First-principles data

Crystal	Symmetry	Case	lab value	Theory	Remark	Computed band gap [eV]
wurtzite ZnS	-	-1.5% uniaxial strain along [1-100]	unstrained ZnS (2H, P63mc): band gap = 3.91 eV (2 K, gap at Gamma)	GLLB-SC	-	3.49
LaYO3	P3m1, No. 156	+1.5% uniaxial strain along [0001], other dimensions held	-	SCAN	-	4.46
BaPbZr2O6	Amm2, No. 38	-3% biaxial strain in the (100) plane, other dimensions held	-	DFT (PBEsol)	-	3.48
SnHfSi2O8	C2, No. 5	on the lattice of SnGeSi2O8	-	DFT (PBE)	-	3.40
LaTiO2Te	P4/mmm, No. 123	-	-	PW91+U	-	0.00
Sc5InAlN7	Cm, No. 8	-2.4% biaxial strain in the (001) plane	-	DFT (r2SCAN)	-	1.03
Li2NiMn3O8	R-3m, No. 166	-0.5% biaxial strain in the (0001) plane	-	DFT (PBE)	not the ground state	0.00
half-Heusler IrMnSb	-	-1.2% uniaxial strain along [001]	-	revPBE	-	0.00
ordered NbAs0.5P0.5	Imm2, No. 44	+0.8% biaxial strain in the (001) plane	-	WC	-	0.00
In3Ga2P5	I-4m2	-2.4% uniaxial strain along [100]	-	DFT-LDA	-	0.89
ordered In0.75Ga0.25Te0.5Se0.5	P3m1, No. 156	+2.4% biaxial strain in the (0001) plane	-	DFT (r2SCAN)	-	0.33
Cd3MgS2Se2	P3m1	-	-	DFT (PBE)	-	1.04
MnSnNP	P3m1	-1% uniaxial strain along [1-100]	-	DFT (PBEsol)	-	0.00
Mg2Sn3S4Se	Imm2, No. 44	-	-	rev-vdW-DF2	-	0.15
InPbSi	P6_3/mmc, No. 194	at 1 GPa	-	DFT (PBEsol)	-	0.00
PbHfO2S	P4/mmm, No. 123	-	-	HSE06@PBE	-	2.08